DFT results

With DFT (r2SCAN), we obtain for the (10-10) surface of HCoO2 (R-3m) (4.1 Å film) a distance between the film's outermost nuclei of 3.535 Å and a shortest distance between two atoms of 0.974 Å. Calculations on the (311) surface of NbIr3 (Pm-3m) (3.5 Å film) with DFT (r2SCAN) yield a mean distance to the nearest neighbour of 2.557 Å, a distance between the film's outermost nuclei of 2.120 Å and a shortest distance between two atoms of 2.504 Å.